Q: What does r²SCAN+rVV10 give for CoC (space group R-3m)?
A: The formation energy per atom is 0.2 eV atom⁻¹.

Q: What does r²SCAN give for Rh3RuO8 (space group Immm)?
A: The formation energy per atom is -1.0 eV atom⁻¹.

Task: estimate the PBEsol result for Ca₉Nb₇O₂₄ (space group R-3).
Answer: formation energy per atom -2.9 eV atom⁻¹

Task: estimate the r²SCAN+rVV10 result for NiCu₄P₂ (space group Cmcm).
Answer: formation energy per atom -0.2 eV atom⁻¹

Task: estimate the r²SCAN result for MnNiAs (space group P-62m).
Answer: formation energy per atom -0.4 eV atom⁻¹

Q: What does r²SCAN give for Cr₃Co₃C (space group Fd-3m)?
A: The formation energy per atom is 0.1 eV atom⁻¹.

Q: What does r²SCAN give for Ta3AgSi (space group Cm)?
A: The formation energy per atom is -0.3 eV atom⁻¹.

Task: estimate the HSE06+D3 result for Cu₂TiTe₂ (space group P-3m1).
Answer: formation energy per atom -0.4 eV atom⁻¹

Task: estimate the r²SCAN result for YSi5 (space group P-3m1).
Answer: formation energy per atom -0.3 eV atom⁻¹

Task: estimate the r²SCAN result for Sr₃ScAs₃ (space group Cmcm).
Answer: formation energy per atom -1.4 eV atom⁻¹

Q: What does r²SCAN give for LaF₃ (space group P-3m1)?
A: The formation energy per atom is -4.4 eV atom⁻¹.
When LaF3 (hexagonal, P-3c1) is measured, the formation enthalpy is -1700 kJ/mol (298 K).

Task: estimate the r²SCAN+rVV10 result for 1T-TiSe₂ (NSP calculation).
Answer: formation energy per atom -1.3 eV atom⁻¹